## ditantalum nitride in P-31m, osmium hopping between interstitial positions
DFT (r2SCAN) results
Bader charge of Os (at the transition state): -1.39 e
magnetic moment of Os (at the transition state): 0 μB
relaxation volume (at the transition state): 19.1 Å³
shortest Os-Ta distance (at the transition state): 2.24 Å
shortest Os-N distance (at the transition state): 2.79 Å

## titanium nitride in Fm-3m, vacancy-mediated osmium diffusion, substitutional on the N site, paired with V_N
DFT (r2SCAN) results
Bader charge of Os (in the lowest state): -1.57 e
magnetic moment of Os (in the lowest state): 0 μB
relaxation volume (in the lowest state): 16.0 Å³
shortest Os-Ti distance (in the lowest state): 2.27 Å
shortest Os-N distance (in the lowest state): 2.95 Å

## copper in Fm-3m, vacancy-mediated osmium diffusion, substitutional on the Cu site, paired with V_Cu
DFT (r2SCAN) results
Bader charge of Os (in the lowest state): -0.42 e
magnetic moment of Os (in the lowest state): 0 μB
relaxation volume (in the lowest state): 0.2 Å³
shortest Os-Cu distance (in the lowest state): 2.55 Å

## NbN in P-6m2, Os migration by the vacancy mechanism, on Nb's site, paired with a vacancy of Nb
DFT (r2SCAN) results
Bader charge of Os (at the transition state): 0.60 e
magnetic moment of Os (at the transition state): 0.62 μB
relaxation volume (at the transition state): -2.4 Å³
shortest Os-N distance (at the transition state): 2.15 Å
shortest Os-Nb distance (at the transition state): 2.74 Å

## tungsten mononitride in Pm-3m, osmium hopping between interstitial positions
DFT (r2SCAN) results
Bader charge of Os (in the lowest state): 0.58 e
magnetic moment of Os (in the lowest state): 0 μB
relaxation volume (in the lowest state): 7.4 Å³
shortest Os-N distance (in the lowest state): 2.04 Å